When MnV4Co2Pd (I4/mmm) is calculated with r²SCAN (remark: doubtful), the average volume per atom is 13.0 A^3/atom.

We ran r²SCAN on orthorhombic La<sub>2</sub>OsRhSi<sub>4</sub> (No. 38) and found that its average volume per atom is 19.1 A^3/atom.